{"formula": "wurtzite beryllium monoxide", "case": "Mg_Be center, charge -2, no free-carrier scattering, 1e20 defects/cm³, averaged over directions", "xc": "HSE06 (partly with r2SCAN force constants) + T-matrix and Boltzmann transport", "remark": "the same calculation in r2SCAN missed its lab check on dopants that give free carriers", "lattice thermal conductivity κ_L at 300 K in the mass-only approximation for defect scattering [W m-1 K-1]": 261}